Simulation summary

| formula | space group | method | V/N [Å3/atom] |
|---|---|---|---|
| Au2Cu3In | P-62m | AM05 | 15.2 |